{"compound": "IGZO", "space_group": "P2/m", "system": "V_Zn, Ga/Zn order: rows, net charge: +1, spin: 1/2, symmetry: ~C1", "method": "DD-PBE0 on HSE06 geometries", "remark": "the state is in doubt", "net spin on all the Ga atoms [electrons]": 0.00, "net spin on all the In atoms [electrons]": 0.01, "net spin on all the O atoms [electrons]": 0.98, "net spin on all the Zn atoms [electrons]": 0.01}
{"compound": "monoclinic gallium oxide", "system": "P_O, net charge +2, electron spin 1/2, host O site with 3 bonds to Ga averaging 1.91 Å, symmetry close to C1", "method": "HSE06", "remark": "this charge is never the stable one", "net spin on all the Ga atoms [electrons]": 0.09, "net spin on all the O atoms [electrons]": 0.32, "net spin on all the P atoms [electrons]": 0.59}